Crystal	Symmetry	Case	Functional	Remark	Result
hexagonal nickel antimonide	-	starting from the P63/mmc structure	RPBE	-	DOS within ~0.2 eV of EF 0.537 states/eV per atom; mean magnitude of the group velocity on the Fermi surface 5.953 10⁵ m/s
MgLu2C2	P-3m1	-	PBE	-	DOS within ~0.2 eV of EF 0.049 states/eV per atom
ordered W0.25Mo0.75N	Imm2	uniaxial strain ε = -2.4% along [001]	PBE	-	DOS within ~0.2 eV of EF 0.515 states/eV per atom
Al3PtRu4NbTi	Amm2	-	PBE	doubtful	DOS within ~0.2 eV of EF 0.245 states/eV per atom